Calculated properties

| Crystal | Case | Functional | Remark | Ti-F distance in the transition state (breaking bond) [Å] | Magnitude of the transition state's imaginary frequency (rigid slab) [cm-1] | Net Bader charge on the adsorbate in the transition state [e] | Zero-point correction to the forward barrier [eV] |
|---|---|---|---|---|---|---|---|
| the reaction TiF4* → TiF3* + F* on Si-terminated C54-TiSi2(111) precovered with 17.6 H per nm² | 1.36 nm² cell | rev-vdW-DF2 | the layer has a lower arrangement that the search missed; the surface itself rearranges; the layer rearranges into a higher form than its reference, and a lower one may exist; the search may have missed a lower arrangement of the layer; may include a further rebuilding of the surface | 3.60 | 9 | -0.57 | 0.00 |